Computed values

## CaMg<sub>5</sub>Se<sub>6</sub> in C2/m, #12, (10-1) facet, outermost layer Se, subsurface CaMg<sub>5</sub>Se<sub>4</sub>, from the bulk band edges
HSE06 hybrid DFT results
ionization potential: 5.45 eV

## Ge<sub>5</sub>Te<sub>6</sub> in C2/m, #12, (10-1) facet, outermost layer Ge<sub>5</sub>Te<sub>6</sub>, subsurface Ge<sub>5</sub>Te<sub>6</sub>
r²SCAN+rVV10 results
work function: 4.94 eV

## Co<sub>4</sub>Fe<sub>3</sub>Ge in P4/mmm, #123, (101) facet, outermost layer FeGe, subsurface 2 Co and, on the other side, outermost layer 2 Co, subsurface 2 Fe
r2SCAN meta-GGA results
mean surface energy: 2.64 J/m²
mean tensile surface stress averaged over directions: 2.5 N/m

## TlTbS2 in R-3m, (0001) surface, ending in half a plane of Tl over S
r²SCAN+rVV10 results
outer atoms move out from slab middle (Tl): -0.38 Å

## Ca2CuF8 in C2/m, (110) surface, ending in F over F and Ca, from the bulk band edges
HSE06 hybrid DFT results
remark: The electron affinity lies outside the usual range, so it may be wrong
electron affinity: 8.03 eV

## FeNi<sub>4</sub>Y in Cmmm, #65, (110) facet, outermost layer Ni, subsurface FeNi
r2SCAN meta-GGA results
work function: 4.72 eV

## polar orthorhombic HfO<sub>2</sub>, migration of the Ti interstitial, 4+ charge state
r2SCAN meta-GGA results
remark: this method missed its lab check
migration barrier (along [0 0 1]): 2.52 eV

## AgCdCuSe<sub>4</sub>Si in I-4, #82, (103) facet, outermost layer Se, subsurface Si and, on the other side, outermost layer Ag, subsurface Se
r2SCAN meta-GGA results
mean surface energy: 0.38 J/m²
mean tensile surface stress averaged over directions: 0.5 N/m

## GaInO<sub>4</sub>Zn in Cmcm, #63, (110) facet, outermost layer ZnGa, subsurface O, from the bulk band edges
HSE06 hybrid DFT results
ionization potential: 7.27 eV

## Y2PdSi2 in C2/m, (001) surface, ending in Y over Pd
r2SCAN meta-GGA results
work function: 2.69 eV

## Ga4AlSb5 in R3m, interstitial H
r²SCAN+rVV10 with HSE06 band edges results
transition level above valence band (+1/-1): 0.28 eV
transition level below conduction band (+1/-1): 0.69 eV

## wolframite-type InNbO<sub>4</sub>, (11-1) facet, outermost layer O, subsurface O and O, from the bulk band edges
r2SCAN meta-GGA results
ionization potential: 7.65 eV